Calculated properties

r2SCAN+rVV10 gives the reaction SiH2(NEt2)2 → C8H21N2Si* + H* (by C-H scission; SiH2(NEt2)2 = bis(diethylamino)silane) on clean Ru(0001) surface (1.57 nm² of surface per supercell) (remark: not checked against measurements; other bonds change too) an energy of the adsorbed products relative to the separated reactants of -4.32 eV.
rev-vdW-DF2 gives the reaction MoF<sub>2</sub>* + H* → MoF* + HF* on the Mo(111) surface (remark: this method puts whole depositions too far uphill) an energy of reaction with all species adsorbed separately of 1.63 eV.
RPBE//rev-vdW-DF2 predicts that the bond scission of adsorbed SiI<sub>2</sub>CH<sub>3</sub> that gives CH<sub>3</sub>* and SiI<sub>2</sub>* on Si-terminated WSi<sub>2</sub>(112) with the tetragonal crystal structure (remark: not checked against measurements; a pose with a barely broken bond is lower) has an energy of reaction with all species adsorbed separately of -0.19 eV.
r2SCAN+rVV10 gives the etch step *TaCl3 + *Cl → TaCl4(g) (the Ta is an adatom, and takes Cl from the terrace) on Ta(110) with 3.3 Cl/nm² on the terrace (periodic surface cell, 1.23 nm² in area) (remark: not checked against measurements; its electronic state is in doubt) a ΔE<sub>rxn</sub> (to adsorbed products) of 0.92 eV.
r2SCAN+rVV10 gives the reaction Hf(NMe2)4 → Hf(NMe2)3* + NMe2* (Hf(NMe2)4 = tetrakis(dimethylamido)hafnium) at a full inhibitor layer of ethanol (bound by EtOH + OH* → C2H5O* + H2O; 3.4 per nm²), less one molecule per cell, on a-MoO<sub>3</sub> with 4.1 OH/nm² (Mo native oxide model) (1.46 nm² of surface per supercell) (remark: not checked against measurements; a structure isn't fully relaxed; one patch of a glass that a learned potential made; other bonds change too) an energy of the adsorbed products relative to the separated reactants of -2.39 eV.
rev-vdW-DF2 predicts that the H-transfer step from adsorbed CH<sub>3</sub>N(C)CH<sub>2</sub> to the W(110) surface, CH<sub>3</sub>N(C)CH<sub>2</sub>* → CH<sub>3</sub>N(C)CH* + H* (remark: not checked against measurements) has an energy of reaction with all species adsorbed separately of -0.45 eV.
RPBE//r2SCAN+rVV10 gives the reaction SiH3(NiPr2) → SiH3* + NiPr2* (dissociative adsorption) on Ir(111) clean surface (slab model with a 1.02 nm² lateral cell) (remark: not checked against measurements; a structure isn't fully relaxed; crowded by its periodic images; other bonds change too) a ΔE<sub>rxn</sub> from the separated reactants to the product of -0.23 eV.
r2SCAN+rVV10 predicts that the reaction Hf(NMe2)4 → C8H23HfN4* + H* (by C-H scission; Hf(NMe2)4 = tetrakis(dimethylamido)hafnium) at a full inhibitor layer of acetylacetone (enol) (bound by Hacac → C5H7O2* + ½ H2; 2.7 per nm²), less one molecule per cell, on clean Cu(111) surface (1.48 nm² of surface per supercell) (remark: not checked against measurements; no path to this product was searched; the inhibitors move aside, over an unknown barrier) has an energy of the adsorbed products relative to the separated reactants of -0.77 eV.
optB88-vdW//rev-vdW-DF2 predicts that the reaction SiF3CH3* → SiF2CH3* + F* on Ru/Si-terminated CsCl-type RuSi(110) (remark: not checked against measurements) has an energy of reaction with all species adsorbed separately of -0.08 eV.
rev-vdW-DF2//r2SCAN+rVV10 predicts that the reaction H(g) + SiH3* → SiH2* + H2(g) (abstraction by a radical) at a surface Si atom at a step's edge on otherwise hydrogen-covered (000-1) face of 4H-SiC with bilayer steps (neighbouring Si atom carrying H, lateral cell area 2.62 nm²) (remark: not checked against measurements) has a ΔE<sub>rxn</sub> from the separated reactants to the separated products of -0.95 eV, a ΔE<sub>rxn</sub> from the separated reactants to the adsorbed products, prior to desorption of -1.00 eV and an energy cost of desorbing the gaseous product from the surface of 0.05 eV.
RPBE//r2SCAN+rVV10 gives the etch step (*Si)2(*SiH)GeH + H(g) → (*Si)2GeH2 + *SiH• (H• breaking the Ge-Si dimer bond, from the Ge side) on Si<sub>0.5</sub>Ge<sub>0.5</sub>(100)-(2×1), with one H on each dimer atom (starting geometry around one Ge atom: Ge-H bond of 1.54 Å, Ge-Si bonds of 2.40, 2.41 and 2.44 Å, in a cell of 1.22 nm²) (remark: not checked against measurements; one random arrangement of the alloy) a ΔE from the separated reactants to the product of -0.94 eV.
r2SCAN+rVV10//rev-vdW-DF2 predicts that the bond-breaking step that turns adsorbed Ti(NH<sub>3</sub>)Cl<sub>2</sub> into adsorbed Ti(NH<sub>3</sub>)Cl plus chlorine adatom on N/Ti-terminated TiN(100) (remark: this method puts whole depositions too far uphill) has an energy of reaction with all species adsorbed separately of 1.11 eV.
rev-vdW-DF2 predicts that scission of a ring bond in cyclo[CCCCHCHCH]*, yielding CCHCHCHCC*, on Rh(211) (remark: not checked against measurements) has an energy of reaction with all species adsorbed separately of -0.63 eV.
HSE06-D3(BJ)//r2SCAN+rVV10 predicts that the reaction MoCl5 → MoCl4* + Cl* at a full inhibitor layer of ethanol (bound by EtOH + OH* → C2H5O* + H2O; 5.9 per nm²), less one molecule per cell, on amorphous HfO<sub>2</sub> surface bearing 6.7 OH groups per nm² (1.19 nm² of surface per supercell) (remark: not checked against measurements; in the adsorbed product the ligand only bridges to the surface; its electronic state is in doubt; one patch of a glass that a learned potential made; other bonds change too) has an energy of the adsorbed products relative to the separated reactants of -0.98 eV.
r2SCAN+rVV10 gives the reaction C6H15OSi* + H* → C6H16OSi at a full inhibitor layer of (tert-butyl)(dimethylamino)dimethylsilane (bound by SiMe2(tBu)(NMe2) + H* → SiC6H15* + C2H7N; 2.1 per nm²) on amorphous SiO2 with 4.1 OH per nm² (1.45 nm² cell) (remark: this method missed its lab check on layers' densities and losses; one patch of a glass that a learned potential made; the slab has a lower form) a ΔE<sub>r</sub> (gaseous product desorbed) of 2.50 eV.
optB88-vdW//rev-vdW-DF2 gives the reaction SiBr* + H* → HBr* + Si* on Si-terminated NbSi2(10-12) (remark: not checked against measurements) an energy of reaction with all species adsorbed separately of 1.50 eV.
rev-vdW-DF2 gives the elementary step Al(C<sub>2</sub>H<sub>5</sub>)<sub>3</sub>F* + * → Al(C<sub>2</sub>H<sub>5</sub>)<sub>3</sub>* + F* on RuAl(100) with Al termination (remark: this method puts whole depositions too far uphill) an energy of reaction with all species adsorbed separately of 0.06 eV.
rev-vdW-DF2 predicts that the reaction CH2C* → CHC* + H* on Si-terminated TaSi2(10-12) (remark: not checked against measurements) has an energy of reaction with all species adsorbed separately of -0.01 eV.
r2SCAN+rVV10//rev-vdW-DF2 predicts that SiH<sub>3</sub>CH<sub>3</sub>* → CH<sub>3</sub>* + SiH<sub>3</sub>* on Si-terminated RhSi(011) (MnP-type, b < a < c) (remark: not checked against measurements) has an energy of reaction with all species adsorbed separately of -1.17 eV.
RPBE//rev-vdW-DF2 gives H elimination from adsorbed cyclo[C(CHCH<sub>3</sub>)CHCHCHCH] to adsorbed cyclo[C(CHCH<sub>3</sub>)CCHCHCH] plus adsorbed H on the Si-terminated NiSi<sub>2</sub>(111) surface (remark: not checked against measurements) an energy of reaction with all species adsorbed separately of 0.62 eV.
r2SCAN+rVV10//rev-vdW-DF2 predicts that the reaction Al(CH3CH(CH2)CH3)* → Al* + CH3CH(CH2)CH3* on Al/Sc-terminated Al3Sc(111) precovered with 13.8 Al per nm² (slab area 1.16 × 10⁻¹⁴ cm² per cell) (remark: this method puts whole depositions too far uphill) has an energy of reaction with all species adsorbed separately of 0.47 eV.
rev-vdW-DF2//r2SCAN+rVV10 predicts that the reaction SiH2* → SiH* + H* (decomposition of an adsorbed fragment; the group's H moves to a surface Si atom that is bonded to its site) bridging neighbouring atoms of two dimers in one row (Si and Si) on otherwise clean Si(001)-2×1 at ε∥ = −1.5% (slab model with a 2.29 nm² lateral cell) (remark: not checked against measurements; a state with two lone dangling bonds may have a lower, spin-polarized form; its electronic state is in doubt) has a ΔE<sub>rxn</sub> of 0.13 eV.
r2SCAN+rVV10//rev-vdW-DF2 gives the reaction cyclo[CH2CH2CH2CH2CH2CH2]* → cyclo[CH2CH2CH2CH2CH2CH]* + H* on Si-terminated C54-TiSi2(111) (remark: not checked against measurements) an energy of reaction with all species adsorbed separately of 0.03 eV.
optB88-vdW//rev-vdW-DF2 predicts that the reaction HCl* → Cl* + H* on Si-terminated ZrSi2(021) (axes c < a < b) (remark: not checked against measurements) has an energy of reaction with all species adsorbed separately of -1.99 eV.
HSE06-D3(BJ)//r2SCAN+rVV10 predicts that the reaction [C5H7O2]* + Ru(C6H6)(chd) → [C5H7O2]Ru(C6H6)* + chd (Ru(C6H6)(chd) = (benzene)(1,3-cyclohexadiene)ruthenium) at a full inhibitor layer of acetylacetone (enol) (bound by Hacac + NH2* → C5H7O2* + NH3; 3.4 per nm²) on NH<sub>2</sub>/NH-terminated amorphous Si<sub>3</sub>N<sub>4</sub> (4.3 NH<sub>2</sub>/nm², 4.3 NH/nm²) (1.16 nm² of surface per supercell) (remark: not checked against measurements; its edge-sharing tetrahedra may be unusually reactive; one patch of a glass that a learned potential made; the slab has a lower form) has a ΔE<sub>rxn</sub> (separated reactants → separated products) of 2.89 eV.
r2SCAN+rVV10 predicts that the reaction benzotriazole → C6H4N3* + H* (by N-H scission) on amorphous Al2O3 with 7.2 OH per nm² (1.11 nm² cell) (remark: not checked against measurements; one patch of a glass that a learned potential made; other bonds change too; the slab has a lower form) has an energy of the adsorbed products relative to the separated reactants of -1.11 eV.
optB88-vdW//rev-vdW-DF2 predicts that H–N bond breaking in NH* to yield H* and N* on Si-terminated PtSi(011) (crystal axes b < a < c) (remark: not checked against measurements; the surface itself rearranges) has an energy of reaction with all species adsorbed separately of 0.62 eV.
r2SCAN+rVV10 predicts that the reaction H* + H* → H2(g) (recombinative desorption) at the two atoms of one dimer (Ga-H and As-H) on otherwise clean GaAs(001)-c(4×4)α (central dimer of the block, 1.28 nm² surface cell) (remark: not checked against measurements; the surface rearranged as it relaxed) has a net reaction energy to the desorbed, separated products of 0.07 eV, a reaction energy with products still adsorbed of 0.00 eV and an energy cost of desorbing the gaseous product from the surface of 0.07 eV.